PdNi [Pm-3m, No. 221]; hybrid DFT (HSE06); calculated band gap: 0.00 eV